Formula  Symmetry  Case  Theory  Remark  Formation energy with Fermi level in mid gap [eV]
Ag₃VSe₃S  No. 160  Fe_{V}, in the growth regime where the defect forms most readily  r2SCAN+rVV10 with HSE06 band edges  -  0.90
stannite-type Cu₂CdSnSe₄  -  Tb_{Cd}, in the growth regime where the defect forms most readily  r2SCAN with HSE06 band edges  -  0.98
Ag₃Cu₃P₂S₈  No. 1  Ag_{Cu}, Wyckoff site 1a, (x, y, z) = (0.49, 0.84, 0.25), atomic chemical potentials minimizing the defect formation energy  r2SCAN with HSE06 band edges  -  0.03
V2O3(SeO4)2  C2/c  Cl on O's site, site 8f at 0.15 0.12 0.91, in equilibrium with the phases into which the crystal would decompose  r2SCAN with HSE06 band edges  -  1.76
HgCd₂O₃  No. 166  V_{O}, 3b position, fractional coordinates 0, 0, 0.5, equilibrated with the material's decomposition products  r2SCAN with HSE06 band edges  further charges may be stable  0.29
alpha-Ga₄GeO₈  -  V_{Ga}, Wyckoff 4i, x = 0.46, y = 0, z = 0.28, growth conditions giving the defect its lowest formation energy  r2SCAN with HSE06 band edges  -  4.50
KAgO  No. 139  N_{O}, in the growth regime where the defect forms most readily  r2SCAN with HSE06 band edges  -  3.40
Mg₃Si₆P₈  No. 212  Ge_{P}, Wyckoff position 8c at (0.35, 0.35, 0.35), growth conditions giving the defect its lowest formation energy  r2SCAN with HSE06 band edges  -  0.91
La2Ag2O2TeSe  P4mm  La vacancy, site 1a at 0 0 0.36, in the growth that favours it most  r2SCAN with HSE06 band edges  -  0.83
AgCu₃O₂  No. 166  Sr_{Ag}, in the growth regime where the defect forms most readily  r2SCAN with HSE06 band edges  further charges may be stable  1.47
AgCd₂InS₄  No. 121  V_{S}, in the growth regime where the defect forms most readily  r2SCAN+rVV10 with HSE06 band edges  -  2.04
SrS₃  No. 41  N_{S}, Wyckoff site 8b, x = 0.14, y = 0.17, z = 0.64, growth conditions minimizing the defect formation energy  r2SCAN+rVV10 with HSE06 band edges  further charges may be stable  2.69
La2SiO5  P21/c  interstitial O, in the growth that favours it most  r2SCAN with HSE06 band edges  -  1.60
WO₃  No. 113  Hᵢ, in the growth regime where the defect forms most readily  r2SCAN with HSE06 band edges  The perfect crystal gains by a distortion that a defect or a carrier set off in another calculation, so it is probably unstable at 0 K, and these numbers are for the undistorted form  -1.04
monoclinic HfO₂  No. 14  Se_{O}, Wyckoff 4e, fractional coordinates (0.43, 0.17, 0.66), defect formation energy minimized over allowed chemical potentials  r2SCAN with HSE06 band edges  further charges may be stable  3.29
MgCdTe₂  No. 156  Cd_{Te}, Wyckoff site 1a, (x, y, z) = (0, 0, 0.63), atomic chemical potentials minimizing the defect formation energy  r2SCAN+rVV10 with HSE06 band edges  -  2.23